Computed values

Pt2Si in P63/mmc / revTPSS / N(E) within ~0.2 eV of EF: 0.366 states/eV per atom
Fe2Si in P-62m, at 1.5 GPa / MACE-MPA-0 (machine-learned potential) (remark: doubtful: it relaxed to a cell whose proportions differ from the given one's by over 8%) / mean atomic volume: 11.2 Å³/atom
InCo in Pm-3m / PBEsol+DMFT / maximum PM-phase persistent d-shell moment: 0.390 μ_B / max. d-shell μ_inst: 1.420 μ_B / quasiparticle mass enhancement 1/Z: 1.880
BaGe3Te4 in Pm, +0.75% biaxial strain in the (100) plane / r2SCAN / unit-cell parameter a: 4.641 Å / b: 4.349 Å / unit-cell edge length c: 13.04 Å / density: 5.494 g/cc / average nearest-neighbor distance ⟨dNN⟩: 2.826 Å / distance from barium to the closest atom in its first coordination shell: 3.407 Å
Cu6S5Se in R3m / PBEsol / theoretical Eg: 0.00 eV
Ag2Mn3Ir in Pm / PBEsol / N(E) within ~0.2 eV of EF: 0.718 states/eV per atom / spin polarization near the Fermi level: -8.52 % / largest local spin magnetic moment μ_spin: 3.652 μ_B
Ti2ZrBa3O9 in Amm2, pressurized to 12 GPa / r2SCAN / mean atomic volume: 12.7 Å³/atom
Ni2AgAl4 in R-3m / SOGGA / N(E) within ~0.2 eV of EF: 0.428 states/eV per atom
CoIr2Ru in Pmmm, uud spin arrangement / PBEsol+SOC (remark: doubtful) / energy referenced to the solution from a parallel initial spin alignment: 7.183 meV per Co atom
CdI2-type zirconium ditelluride, uniaxially strained by -1.6% along [1-100] / LDA / N(E) within ~0.2 eV of EF: 0.331 states/eV per atom / average vF: 4.604 10⁵ m/s
VInCaF6 in P312, uniaxially strained by +2% along [0001] / HSE06 / mean atomic volume: 18.6 Å³/atom
Al2TeSe in P-6m2 / PBEsol+D3 / electron effective mass: 0.52 m0